Computed values

[r²SCAN, intrinsic part, bands filled at 300 K] K2TlBi3 intermetallic (P-3m1): spin Hall conductivity in r2SCAN = 184 ħ/e S/cm, spin Hall conductivity in r2SCAN with the spin along its own flow = 95 ħ/e S/cm